According to r²SCAN+rVV10, an unsupported (112) nanosheet comprising 8 cationic layers of t-Hf0.5Zr0.5O2 (P42/nmc) (indexed on a 3.6 × 3.6 × 5.2 Å cell, Hf and Zr in alternate planes, in-plane lattice relaxed, with areas as cut, bare) (remark: this method missed its lab check; the film left that phase as it relaxed, and what it became depends on the search) has an interlayer relaxation between cation layers 1 and 2 relative to the bulk (numbered from the surface, averaged over both faces) of -29.0 %, an interlayer relaxation between cation layers 2 and 3 relative to the bulk (numbered from the surface, averaged over both faces) of 23.2 %, an interlayer relaxation between cation layers 3 and 4 relative to the bulk (numbered from the surface, averaged over both faces) of -18.4 % and an interlayer relaxation between cation layers 4 and 5 relative to the bulk (numbered from the surface, averaged over both faces) of 17.7 %.

At the r²SCAN+rVV10 level, an unsupported (001) nanosheet comprising 6 cationic layers of t-HfO2 (P42/nmc) (reference cell for hkl: 3.6 × 3.6 × 5.2 Å, O → NH substitutions per face: 2 per 25 Å²) (remark: not checked against measurements; it may have no barrier to the lower form; only metastable) shows an interlayer relaxation between cation layers 1 and 2 relative to the bulk (numbered from the surface, averaged over both faces) of -0.6 %, an interlayer relaxation between cation layers 2 and 3 relative to the bulk (numbered from the surface, averaged over both faces) of 0.5 % and an interlayer relaxation between cation layers 3 and 4 relative to the bulk (numbered from the surface, averaged over both faces) of 0.3 %.